First-principles data

| Compound | Symmetry | Method | Remark | Formation energy per atom [eV/atom] |
|---|---|---|---|---|
| Sn2SeS | C2/m | HSE06 | - | -0.37 |
| OSe2VY | C2/m | r2SCAN | - | -2.16 |
| BaLaZn2Si2 | P-3m1 | LAK | - | -0.54 |
| AgAuCa2 | P4/mmm | PBEsol | - | -0.52 |
| Al5AsBi2Se3 | Pmm2 | r2SCAN | - | -0.51 |
| AsAuCu2Te4 | I-42m | MS-B86bl | doubtful: it includes the strain energy of another functional's geometry | -0.03 |
| In3AlSb4 | Pm | MACE-MPA-0 (machine-learned potential) | - | -0.13 |
| B2F8Ta | C2/m | rVV10 | - | -2.37 |
| Sc4SnTe7 | P-3m1 | LDA | doubtful: it includes the strain energy of another functional's geometry | -1.00 |
| BaBiLuO6Sr | F-43m | OFR2 | - | -2.50 |
| CuInLa4 | P4/mmm | HSE06 | doubtful: it relaxed to a cell whose proportions differ from the given one's by over 8% | -0.23 |
| PdPtTa2 | Cmmm | optB88-vdW | - | -0.50 |